First-principles data

Crystal & Space group & Case & Method & Phonon contribution to the basal-plane electrical resistivity at 300 K [μΩ-cm] & Phonon-limited electrical resistivity ρ$_{c}$ at 300 K [μΩ-cm] & Electron-phonon mass enhancement parameter λ & Electron mean free path (EMFP) at 300 K [nm] \\
\hline
YTiPO & P4/nmm & on the lattice of YRuPO & DFT (PBEsol) & 25.54 & 731.6 & 0.454 & 5.711 \\